First-principles data

the reaction CH3C(O)O* + O* → CH2C(O)O* + OH* on Mo(110) / rev-vdW-DF2 (remark: not checked against measurements) / reaction energy at infinite separation of the adsorbed species 0.90 eV
reaction Ru(acac)2(CO)2* + H* → Ru(acac)(CO)2* + Hacac* on Ru(10-15), Hacac: acetylacetone (enol), acac: acetylacetonate / rev-vdW-DF2 (remark: this method puts whole depositions too far uphill) / reaction energy at infinite separation of the adsorbed species -2.22 eV